When Cs6SI2Cl2 (space group C2/m) is calculated with r2SCAN+rVV10, the m_e* (DOS) is 0.52 m_0, the effective density of states for electrons at T = 300 K is 9.4e+18 cm⁻³, the gap to the next-higher conduction band is 1.47 eV, the valence-band density-of-states effective mass is 32 m_0, the 300 K effective density of valence-band states N_V is 4.6e+21 cm⁻³ and the energy separation ΔE to the next valence band is 0.00 eV. When NbRh5Ge (space group P4/mmm) is calculated with r²SCAN, the cell volume per atom is 14.9 A^3/atom. When K2AuU2Se6 (space group C2/m) is calculated with r2SCAN+rVV10, the E(VB) − E(VB−1) in the spin channel of the valence-band maximum is 0.28 eV. We ran r2SCAN+rVV10 on Cs4LaU3Se8 (space group R-3m) and found that its cell volume per atom is 34.5 A^3/atom. When Co3Pd5 (space group Cmmm) is calculated with r²SCAN, the Co 3d electron count per atom (filled states) is 7.6, the centre of gravity of the occupied Co 3d states with respect to the Fermi energy is -2.70 eV, the Pd 4d electron count per atom (filled states) is 9.3 and the centre of gravity of the occupied Pd 4d states with respect to the Fermi energy is -3.09 eV. We ran r²SCAN on Mo2Ru6B (space group Fm-3m) (remark: metallic, and in good metals electrons carry most of the heat) and found that its K/G is 1.88, its longitudinal wave speed c_L is 6.81 km s⁻¹, its S-wave velocity V_S is 3.80 km s⁻¹, its average elastic wave velocity v_m is 4.23 km s⁻¹, its characteristic Debye temperature Θ is 532 K and its minimum lattice thermal conductivity is 1.4 W/mK. We ran r²SCAN on YScAgZn (space group F-43m) and found that its orbital-resolved DOS at E_F for Y 4d (eV⁻¹ per Y atom) is 1.02, its orbital-resolved DOS at E_F for Sc 3d (eV⁻¹ per Sc atom) is 1.04, its orbital-resolved DOS at E_F for Ag 4d (eV⁻¹ per Ag atom) is 0.089 and its orbital-resolved DOS at E_F for Zn 3d (eV⁻¹ per Zn atom) is 0.011. When CoSc2IrO8 (space group Cmmm) is calculated with r2SCAN+U, the K/G is 2.43, the longitudinal wave speed c_L is 6.91 km s⁻¹, the S-wave velocity V_S is 3.56 km s⁻¹, the average elastic wave velocity v_m is 3.99 km s⁻¹, the characteristic Debye temperature Θ is 529 K and the minimum lattice thermal conductivity is 1.6 W/mK. We ran r2SCAN+rVV10 on ordered W0.75Mo0.25Te0.5Se1.5 (space group P-6m2) and found that its nearest-neighbour Mo–Se distance is 2.54 Å, its nearest-neighbour W–Se distance is 2.54 Å and its nearest-neighbour W–Te distance is 2.70 Å. When EuZnAsH (space group P3m1) is calculated with r2SCAN shifted to the HSE06 gap, the refractive index n (λ → ∞) is 3.25, the electronic dielectric constant is 10.6, the index of refraction at 589 nm is 3.83, the birefringence in the long-wavelength limit is 0.192, the birefringence at a wavelength of 589 nm is 0.196 and the threshold energy for direct absorption of 1 per micrometer is 1.61 eV. When C10H18CdN4O8 (space group C2/m) is calculated with r2SCAN+rVV10 shifted to the HSE06 gap, the threshold energy for direct absorption of 1 per micrometer is 5.55 eV, the calculated offset of the absorption onset above the band gap is 0.10 eV, the threshold energy for direct absorption of 10 per micrometer is 5.59 eV, the direct-transition absorption coefficient α(589 nm) is 0.00 per μm and the ideal solar conversion efficiency of a 0.5 micron thick PV cell without phonon-assisted absorption is 0.0 %. We ran r²SCAN on CaPd3Sb2 (space group C2/m) and found that its cell volume per atom is 20.2 A^3/atom. When ordered Sr0.5Ca1.5PuN3 (space group C2/m) is calculated with r²SCAN, the energy above the convex hull is 26 meV per atom, the cohesive energy E_c is 4.87 eV per atom and the ρ is 6.98 g/cm³. We ran r²SCAN on NbMn2Ni9 (space group P4/mmm) (remark: metallic, and in good metals electrons carry most of the heat) and found that its K/G is 1.99, its longitudinal wave speed c_L is 6.15 km s⁻¹, its S-wave velocity V_S is 3.37 km s⁻¹, its average elastic wave velocity v_m is 3.76 km s⁻¹, its characteristic Debye temperature Θ is 495 K and its minimum lattice thermal conductivity is 1.4 W/mK. When Zr2CoRu (space group Fm-3m) is calculated with r²SCAN, the Zr 4d electron count per atom (filled states) is 3.0, the centre of gravity of the occupied Zr 4d states with respect to the Fermi energy is -2.57 eV, the Co 3d electron count per atom (filled states) is 7.8, the centre of gravity of the occupied Co 3d states with respect to the Fermi energy is -2.33 eV, the Ru 4d electron count per atom (filled states) is 7.4 and the centre of gravity of the occupied Ru 4d states with respect to the Fermi energy is -2.73 eV. We ran r2SCAN+rVV10 on C12H8F2N2 (space group P2_1/c) and found that its bandgap pressure coefficient α_P is -195 meV/GPa, its calculated band-gap deformation potential dE_g/d ln V is 2.46 eV, its calculated V(∂E_g^dir/∂V) is 0.68 eV and its inverse volume compressibility is 12.6 GPa. We ran r²SCAN on Nb3GaN (space group Cmcm) and found that its 44 component of the elastic stiffness tensor in Voigt notation is 77.1 GPa, its 55 component of the elastic stiffness tensor in Voigt notation is 113 GPa and its 66 component of the elastic stiffness tensor in Voigt notation is 162 GPa. We ran r²SCAN on SrNiSi2 (space group R-3m) and found that its E_f is -0.57 eV per atom. We ran r2SCAN+U on iron(III) arsenate (FeAsO4) (space group Imma) and found that its average volume of iron atoms by Bader partitioning is 7.6 Å3, its average volume of arsenic atoms by Bader partitioning is 7.7 Å3 and its average volume of oxygen atoms by Bader partitioning is 15.0 Å3. We ran r²SCAN on Ca2ScZrO6 (space group P2_1/c) and found that its orbital-resolved DOS at E_F for Ca 3d (eV⁻¹ per Ca atom) is 0.065, its orbital-resolved DOS at E_F for Sc 3d (eV⁻¹ per Sc atom) is 0.056, its orbital-resolved DOS at E_F for Zr 4d (eV⁻¹ per Zr atom) is 0.047 and its orbital-resolved DOS at E_F for O 2p (eV⁻¹ per O atom) is 1.09. We ran r²SCAN on Am6HfO12 (space group R-3) and found that its ω_p is 0.67 eV, its rms band velocity at the Fermi level is 0.68 ×10⁵ m/s, its bulk resistivity × electron mean free path is 80.2 ×10⁻¹⁶ Ω m², its minimum plasma frequency is 0.62 eV, its largest principal value of ω_p is 0.69 eV and its figure of merit ρλ along the optimal transport axis is 75.6 ×10⁻¹⁶ Ω m². When Ti4C2BiS (space group P-6m2) is calculated with r²SCAN, the g(E_F) is 0.45 per eV per atom. We ran r2SCAN+rVV10 on Rb3Li2PbCl9 (space group P-3m1) and found that its ⟨q_Bader⟩(Rb) is 0.89 e, its ⟨q_Bader⟩(Li) is 0.90 e, its ⟨q_Bader⟩(Pb) is 1.76 e and its ⟨q_Bader⟩(Cl) is -0.69 e. We ran r²SCAN on Sc2GeAs (space group R-3m) and found that its ω_p is 4.37 eV, its rms band velocity at the Fermi level is 5.96 ×10⁵ m/s, its bulk resistivity × electron mean free path is 16.3 ×10⁻¹⁶ Ω m², its minimum plasma frequency is 2.68 eV, its largest principal value of ω_p is 5.00 eV and its figure of merit ρλ along the optimal transport axis is 12.2 ×10⁻¹⁶ Ω m².